According to r2SCAN with half a core hole, an O atom (of a hydroxyl; neighbours Ga at 1.88 Å (which has 4 O), Zn at 2.10 Å (5 O), Zn at 2.23 Å (5 O); H at 0.973 Å; 0.97 Å from the defect) at interstitial H (charge +1; as a hydroxyl; nearest metals Ga at 2.4 Å, Zn at 2.5 Å, Zn at 2.7 Å, Zn at 2.8 Å and Ga at 2.9 Å) in glassy InGaZnO4 (remark: such values missed their lab check; a learned potential made the glass; includes a lasting rearrangement of the glass) has an O K-edge XANES onset shift (same atom, with defect minus without) of 2.67 eV and an O K-edge XANES centroid shift (same atom, with defect minus without) of 1.07 eV.